At the PET-OMat-S (machine-learned potential) level, cubic HfScAuGa (F-43m) shows a formation energy of -0.50 eV atom⁻¹.
According to DFT (PBEsol), monoclinic AlCo2Ni (P21/m) has a formation energy of -0.21 eV atom⁻¹.